First-principles data

AuPt₂Eu₆ [P3̄1m, no. 162] by PET-OMat-S (machine-learned potential) => bulk modulus K 30 GPa
PdAu₃ [I4/mmm, no. 139], in the Au₃Cu lattice by EAM (force field) => bulk modulus K 204 GPa
Pt₃V [Pmmn, no. 59] by SevenNet-0 (machine-learned potential) => bulk modulus K 257 GPa
Li₃Ni₂Au₄ [C2/m, no. 12] by PET-OMat-S (machine-learned potential) => bulk modulus K 92 GPa
PdSe [P6₃/mmc, no. 194] by GGA-PBEsol => bulk modulus K 133 GPa
PbH2S2 [P-3m1] by vdW-DF => bulk modulus K 17 GPa
Cs₂O [R3̄m, no. 166], in the Rb₂O lattice by SevenNet-0 (machine-learned potential) => bulk modulus K 15 GPa
Au₂SrSe₂ [C2/c, no. 15] by GGA-PBEsol => bulk modulus K 43 GPa
Al₂GaMn [I4/mmm, no. 139] by MACE-MPA-0 (machine-learned potential) => bulk modulus K 92 GPa
Hg₂TlKSb₂ [P3̄m1, no. 164] by GGA-PBEsol => bulk modulus K 25 GPa
Pb₂Rh [Fm3̄m, no. 225] by PET-OMat-S (machine-learned potential) => bulk modulus K 74 GPa
HfVCN [R3m, no. 160] by PET-MAD-S 1.6 (machine-learned potential) => bulk modulus K 254 GPa
MgSc2CSn [P4/mmm] by r²SCAN => bulk modulus K 98 GPa
IrFeZn6 [Pmm2] by GGA-PBEsol (remark: not the ground state) => bulk modulus K 139 GPa
ZnCd5S2Te4 [P3m1] by GGA-PBEsol => bulk modulus K 47 GPa
Al₅Co [P4/mmm, no. 123], in the AgAl₅ lattice by GGA-PBEsol => bulk modulus K 59 GPa